According to r2SCAN, the (110) surface of CaLaS2 in P4/mmm, tetragonal (8.6 Å film) has a surface energy σ of 0.59 J m⁻². At the r2SCAN level, the (10-10) surface of nickel germanide in P6/mmm, hexagonal (14.3 Å film) shows a surface energy σ of 1.43 J m⁻². At the LDA level, the (100) surface of Al2GaPSb2 in Imm2, orthorhombic (4.2 Å film) (remark: doubtful: it includes the strain energy of another functional's geometry) shows a surface energy σ of 0.61 J m⁻². At the r2SCAN level, the (010) surface of AsCdPSi in Cc, monoclinic (8.1 Å film) shows a surface energy σ of 0.71 J m⁻². According to SevenNet-l3i5 (machine-learned potential), the (110) surface of Ba2IrO6 in Fm-3m, cubic (5.7 Å film) has a surface energy σ of 0.32 J m⁻². At the r2SCAN level, the (010) surface of AlCu6Zn5 in Cmmm, orthorhombic (6.3 Å film) shows a surface energy σ of 1.38 J m⁻². According to LDA, the (010) surface of Mo2Si3C5 in Imm2 (7.6 Å film) (remark: doubtful: it includes the strain energy of another functional's geometry) has a surface energy σ of 1.59 J m⁻². At the r2SCAN level, the (100) surface of ThCr2Si2-type RbCo2Se2 in I4/mmm (7.6 Å film) shows a surface energy σ of 0.44 J m⁻². At the PBEsol level, the (100) surface of Au2Zn3 in Fdd2 (6.9 Å film) shows a surface energy σ of 0.83 J m⁻². According to HISS, the (001) surface of MnNi5Zn6 in Immm, orthorhombic (5.6 Å film) (remark: doubtful: it includes the strain energy of another functional's geometry) has a surface energy σ of 1.62 J m⁻². At the PBEsol level, the (110) surface of ScRuIn in I4mm (11.8 Å film) shows a surface energy σ of 1.60 J m⁻². At the HSE06 level, the (110) surface of InMnScSe3 in Cmcm, orthorhombic (3.7 Å film) (remark: not the ground state; doubtful: it includes the strain energy of another functional's geometry) shows a surface energy σ of 0.52 J m⁻². According to PBEsol, the (110) surface of Sc4PdIn3 in P4/mmm (11.6 Å film) has a surface energy σ of 1.19 J m⁻². According to HSE12, the (010) surface of In2Ni in Fddd, orthorhombic (11.7 Å film) (remark: doubtful: it includes the strain energy of another functional's geometry) has a surface energy σ of 0.80 J m⁻². At the PBEsol level, the (100) surface of Y3GeC in Cmcm (5.5 Å film) (remark: doubtful: the cells may differ in a second way, such as a distortion that only some of them made, so their differences needn't come from the stated change) shows a surface energy σ of 1.43 J m⁻². At the PBEsol level, the (110) surface of Ge2Si2TaW in P4/mmm, tetragonal (4.6 Å film) shows a surface energy σ of 2.03 J m⁻². According to HSE06, the (100) surface of Co2Cu5 in C2/m, monoclinic (8.2 Å film) (remark: doubtful: it includes the strain energy of another functional's geometry) has a surface energy σ of 1.46 J m⁻². At the PBEsol level, the (001) surface of AgScTe2 in P-42_1m, tetragonal (4.6 Å film) shows a surface energy σ of 0.18 J m⁻². At the PET-OMat-S (machine-learned potential) level, the (110) surface of Y5Te in P4/mmm (5.4 Å film) shows a surface energy σ of 0.66 J m⁻². At the BLYP level, the (100) surface of GeIrMg in P4/nmm, tetragonal (12.2 Å film) (remark: doubtful: it includes the strain energy of another functional's geometry) shows a surface energy σ of 0.82 J m⁻². At the PBEsol level, the (10-11) surface of Co2Pd3 in R-3m, rhombohedral (9.2 Å film) shows a surface energy σ of 2.04 J m⁻². At the r2SCAN+SOC level, the (11-20) surface of C2In2TaTi3 in P3m1, trigonal (4.7 Å film) (remark: doubtful: it includes the strain energy of another functional's geometry) shows a surface energy σ of 2.31 J m⁻². According to r2SCAN+rVV10, the (111) surface of BCo6Sn2 in Fm-3m, cubic (12.9 Å film) (remark: doubtful: it includes the strain energy of another functional's geometry) has a surface energy σ of 1.57 J m⁻². At the r2SCAN+SOC level, the (10-10) surface of Rh3Y2Zr in P-3m1, trigonal (4.1 Å film) (remark: doubtful: it includes the strain energy of another functional's geometry) shows a surface energy σ of 1.53 J m⁻².